Simulation summary

Na2TaNbO6 (Fm-3m) was studied in PBE, where its effective mass of electrons equals 0.41 m₀.
In3Al2N2Sb3 (Imm2) was studied in PBE, where its D_calc equals 5.424 g cm⁻³, its average distance from each atom to its closest neighbor equals 2.376 Å, its unit-cell edge length a equals 3.401 Å, its length of lattice vector b equals 4.399 Å, its c lattice constant equals 32.40 Å and its mean distance d_avg of the 4 nearest atoms from the N site equals 2.191 Å.
RuCoAl2 (Fm-3m) was studied in PBEsol, where its volume per atom equals 12.4 Å³ per atom.
Ca2HgSb (Fm-3m) (+3% biaxial strain in the (111) plane, other dimensions held) was studied in LAK, where its D(E) averaged from about 0.2 eV below to about 0.2 eV above EF equals 0.763 states/eV per atom and its average Fermi velocity equals 5.676 10⁵ m/s.
CaCdO2 (P4/mmm) was studied in MACE-MPA-0 (machine-learned potential), where its volume per atom equals 14.6 Å³ per atom.
HfSnS4 (P-3m1) (constrained to the HfSnSe4 lattice) was studied in HSE06, where its calculated Eg^dir equals 2.609 eV.
Within PET-OMat-S (machine-learned potential), YSc2In2N5 (R-3m) (R-3m-type order, 25% pairs of dissimilar atoms) is found to have an energy difference ΔE with respect to the R-3m arrangement having 0% dissimilar-atom pairs of 5.263 meV per atom.
D019 V3Sn (P6_3/mmc) was studied in PBEsol, where its D(E) averaged from about 0.2 eV below to about 0.2 eV above EF equals 1.343 states/eV per atom.
beta-Ag2Te (P21/c) (-0.8% biaxial strain in the (010) plane) was studied in PBE (remark: doubtful), where its D(E) averaged from about 0.4 eV below to about 0.4 eV above EF equals 0.077 states/eV per atom.
Within PBE, ordered Na0.5Li0.5O4Cl (Amm2) is found to have a calculated band gap of 5.36 eV.
Within PBE, ordered Sc0.5Al0.5N (P4/mmm) (biaxially strained by -1% in the (001) plane) (remark: doubtful) is found to have an average high-frequency dielectric constant of 9.614.
Within r²SCAN, 4H-Ge (biaxially strained by +2% in the (0001) plane) (remark: doubtful) is found to have a strain energy of 10.38 meV per atom.
Within PBEsol, WTiO4 (Pmn2_1) (at 8 GPa) is found to have a D(E) averaged from about 0.4 eV below to about 0.4 eV above EF of 0.412 states/eV per atom.
Within HSE06@PBE, ZrSe2 (P4_2/nmc) is found to have a calculated band gap of 1.42 eV. In the lab, ZrSe2 (C6 (CdI2 type), P-3m1) shows an optical gap of 1.2 eV (298 K).
Within PBEsol, Hg4S2SeTe (P3m1) (on the lattice of Cd4S2SeTe) is found to have an average distance from each atom to its closest neighbor of 2.578 Å and a mean distance d_avg of the 4 nearest atoms from the Hg site of 2.630 Å.
Within PBEsol, 2H-AlP (uniaxially strained by +1% along [1-100]) is found to have a unit-cell edge length a of 3.887 Å, a c lattice constant of 6.328 Å, a D_calc of 2.341 g cm⁻³, an average distance from each atom to its closest neighbor of 2.369 Å, a shortest center-to-vertex distance in the Al coordination polyhedron of 2.369 Å and a maximum first-shell bond length around aluminum of 2.377 Å. When unstrained AlP (cubic, F-43m) is measured, the density is 2.4 g/cm³ (300 K).